DFT results

At the r2SCAN level, YbZr2H7 in I4mm shows a mean Bader basin volume (Yb) of 14.0 Å³, a mean Bader basin volume (Zr) of 13.9 Å³ and a mean Bader basin volume (H) of 6.7 Å³.